MACE-MPA-0 (machine-learned potential) predicts that La₁₁Ni₄In₉ (Cmmm, No. 65) (+1.12% shear, axes [001] and [010]) has an energy relative to the unstrained cell of 0.318 meV/atom and a shear stress of 0.333 GPa.
PET-OMat-S (machine-learned potential) predicts that Hf₃NbN₄ (C2/m, No. 12) (+1.2% equibiaxial strain in (010)) has an energy relative to the unstrained cell of 4.708 meV/atom and a mean in-plane stress, positive in tension of 5.391 GPa.